## Cs2ReOCl5 (space group I4mm)
r2SCAN+rVV10 results
field gradient Vzz (Cs): 5.74 ×10²¹ V/m²
field gradient's asymmetry (Cs): 0.24
quadrupole coupling size (Cs): 0.476 MHz
highest NQR line (Cs): 0.101 MHz
field gradient Vzz (Re): 27.5 ×10²¹ V/m²
field gradient's asymmetry (Re): 0.00